{"formula": "Cu5PdAu6In4", "sg": "No. 69", "xc": "BLYP", "remark": "doubtful: it includes the strain energy of another functional's geometry", "enthalpy of mixing ΔH_mix from the Pmmm end members Pd3Au3In2 and Cu3Au3In2 [meV per atom]": -0.521}